DFT results

a shorted capacitor of wurtzite Al0.67Sc0.33N (0001) between Al(111) electrodes, 8 cation planes thick, ordered alloy with zigzag chains of the rarer cation, fcc Al strained to fit the film, abrupt single-domain model, with 1 N removed and 1 O added for each outermost cation at its top interface, polarized toward the top interface | r2SCAN+rVV10 (remark: not checked against measurements; an electrode reconstructed; carriers spilled into the film in r2SCAN+rVV10, so barriers and fields reflect a pinned band edge, not the interface) | zero-field surface-normal polarization of the local structure at mid-thickness (layered hexagonal P6₃/mmc phase taken as P = 0): 98.3 μC/cm² | dielectric displacement at the film centre: 94.9 μC/cm²
S in place of one Ni atom 0.5 Å below the Ni/Si-terminated NiSi(111) surface, axes b < a < c, S relaxes off the site | rev-vdW-DF2 (remark: metastable, as the impurity lies lower away from the site) | S z-coordinate relative to the top atoms of the clean slab (positive towards vacuum): 0.83 angstrom | shift of S from its lattice site: 1.75 angstrom | r(S–nearest Si): 2.25 angstrom | Bader charge on S: -1.16 e | Δr_max (host atoms): 0.52 angstrom